Computed values

1. Zn5SSe3Te in Imm2, -1.6% biaxial strain in the (001) plane: DFT-PBE (remark: without LO-TO splitting) maximum zone-center phonon frequency (no LO-TO splitting) 285 1/cm